First-principles data

the reaction Ir(MeCp)(cod)* → Ir(cyclo[CCH2CH2CHCHCH2CH2CH])(MeCp)* + H* on Ir(111) precovered with 0.6 (MeCp) per nm², 1.61 nm² cell, cod: 1,5-cyclooctadiene by RPBE//rev-vdW-DF2 (remark: it binds differently on the clean surface; the clean surface's value is doubtful) -> energy of the transition state less that on the clean surface, both relative to the gas 0.47 eV
polar orthorhombic (Pca21) ZrO2 with Gd on 6.25% of the cation sites and compensating vacancies on 1.56% of the O sites, stress-free, one quasi-random Zr30Gd2O63 cell, uniform polarization reversal through the tetragonal structure by r²SCAN+rVV10 (remark: 4f levels left out) -> volume per cation site (at the transition state) 34.41 Å³, theoretical band gap (at the transition state) 4.18 eV
silyl-transfer reaction GeCl4 + Si2H6 → GeCl3SiH3 + SiH3Cl in the gas phase by ωB97X-D3(BJ) -> reaction entropy at 298 K and 1 bar 17.2 J/(mol K), zero-point contribution to the reaction enthalpy 2.5 kJ/mol
reaction Mo(N(CH3)2)4* → Mo(N(CH3)2)3* + N(CH3)2* on Si-terminated tetragonal MoSi2(112) precovered with 6.1 Cl per nm², periodic surface cell of 1.65 square nanometres by harmonic transition-state theory on RPBE//rev-vdW-DF2 (remark: the surface itself rearranges; the layer rearranges into a higher form than its reference, and a lower one may exist; the search may have missed a lower arrangement of the layer; may include a further rebuilding of the surface; any barrier to entering the layer is left out; may be too fast, as any rise to the separated fragments isn't counted) -> log10 of the reaction probability per collision from the gas (300 °C, if the layer doesn't block it) -55.2
aqueous cleavage of the Ge-Ge bond of GeH2(GeH3)-GeH3 (a cluster model of germanium) by water (helped by ethylenediamine), explicit solvation by 3 extra waters, 1 molar etchant, direct channel, not via an adduct by r²SCAN-D4/SMD//B3LYP-D4 (remark: this method missed its lab check; the change with temperature is unreliable; ωB97M-V's barriers for Ge and SiGe are far above those from measured etch rates) -> log10 of the Eyring rate per bond in s⁻¹ (80 °C, 1 mol/L of etchant) -6.2
the gas-phase dissociative ionization e⁻ + Ni(CO)3(NCMe) → Ni(CO)2(NCMe) + CO⁺ + 2 e⁻, NCMe: acetonitrile by r²SCAN-D4//ωB97X-D3(BJ) (remark: not checked against measurements) -> thermochemical threshold energy at 0 K 15.13 eV
amorphous multicomponent oxide with In, Ga and Zn cations in a mole ratio of 1:3:2, O atom (bonded to 1 In and 2 Ga; 3.90 Å from the defect) at interstitial H (charge -1; as a hydroxyl; nearest metals Ga at 2.4 Å, Zn at 2.5 Å, Zn at 2.5 Å, Zn at 2.7 Å and Ga at 2.7 Å) by DFT (r2SCAN) (remark: such values missed their lab check; a learned potential made the glass; metals trap two of the electrons, and in HSE06 such forms are almost never as stable as charge +1; includes a lasting rearrangement of the glass) -> quadrupole coupling C_Q of ¹⁷O 5.82 MHz, field-gradient asymmetry η 0.43
AuAl2 (Fm-3m), interstitial C by LAK + defect scattering theory (remark: not checked against measurements; spin-orbit coupling would change it) -> residual resistivity in the dilute limit 16.9 μΩ cm per at.%
an O vacancy near the interface of Hf0.5Zr0.5O2/SiO2 on Si(001), 2.6 Å into the amorphous SiO2 from interface 3, the second interface of SiO2 with Hf0.5Zr0.5O2, at a site bonded to 1 Hf + 1 Si by hybrid DFT (HSE06) (remark: one site in one model; this method missed its lab check) -> transition level above valence band of Si (+1/0) 0.33 eV, transition level below conduction band of Si (+1/0) 0.80 eV, transition level above valence band of amorphous Hf0.5Zr0.5O2 (+1/0) 3.62 eV, transition level below conduction band of amorphous Hf0.5Zr0.5O2 (+1/0) 1.69 eV, transition level above valence band of amorphous SiO2 (+1/0) 4.15 eV, transition level below conduction band of amorphous SiO2 (+1/0) 3.32 eV
amorphous In-Zn oxide (In:Zn = 5:1), O atom (bonded to 3 In and 1 Zn; 2.78 Å from the defect) at an O vacancy holding one H (charge +1; as H on metal; the missing O was bonded to 3 In and 1 Zn; nearest metals In at 2.0 Å, Zn at 2.5 Å, In at 2.6 Å, In at 2.8 Å and In at 3.0 Å) by LAK on r²SCAN geometries (remark: such values missed their lab check; a learned potential made the glass) -> quadrupole coupling C_Q of ¹⁷O 3.81 MHz
BaNb4O6 (P4/mmm, tetragonal), r2SCAN-relaxed structure by HSE06 + Boltzmann transport with a constant mean free path (remark: not checked against measurements) -> transverse orbital magnetoresistance Δρ/ρ (averaged over three axes, with field times mean free path at 100 T nm) 0.74 %, transverse orbital magnetoresistance Δρ/ρ (averaged over three axes, with field times mean free path at 1000 T nm) 25 %, longitudinal orbital magnetoresistance Δρ/ρ (averaged over three axes, with field times mean free path at 100 T nm) 0.32 %, longitudinal orbital magnetoresistance Δρ/ρ (averaged over three axes, with field times mean free path at 1000 T nm) 4.2 %
Cl-terminated Si(111) with one Cl per top-layer Si atom, etch step (*Si)2SiCl2 + F2(g) → (*Si)SiCl2F + *SiF (F2 breaking the Si-Si back bond; once the site has reacted with 1 Cl2), in-plane supercell area: 1.15 nm2 by r²SCAN+rVV10 (remark: a structure isn't fully relaxed; an adsorbed atom starts beneath the surface; includes the strain of a crowded layer) -> zero-point correction to the activation barrier (from the adsorbed state) -0.03 eV, zero-point correction to the transition-state energy (relative to the separated reactants) -0.02 eV